First-principles data

With TPSS, we obtain for Mn3SeO6 (R-3) (remark: doubtful: it includes the strain energy of another functional's geometry) a formation energy of -1.21 eV per atom.

Calculations on Ca2TiSnO6 (Pmm2) with PBEsol yield a formation energy of -2.68 eV per atom.

With revPBE, we obtain for InGa2AlAs4 (Cm) (remark: doubtful: it includes the strain energy of another functional's geometry) a formation energy of -0.34 eV per atom.

Calculations on LaLuSc2O6 (R3) with RPBE yield a formation energy of -3.30 eV per atom.

With PBEsol, we obtain for Sr2PbGeO6 (P4/mmm) a formation energy of -1.98 eV per atom.

Calculations on gamma-lithium orthovanadate with LDA (remark: doubtful: it includes the strain energy of another functional's geometry) yield a formation energy of -2.59 eV per atom.

Calculations on AlTaO4 (Cmc21) with PBE yield a formation energy of -2.70 eV per atom.

Calculations on lead sesquioxide (Cmcm) with PBE (remark: doubtful: it includes the strain energy of another functional's geometry) yield a formation energy of -0.94 eV per atom. Experiment gives Pb2O3 (P21/c) a formation enthalpy of -491.7 kJ/mol (298 K).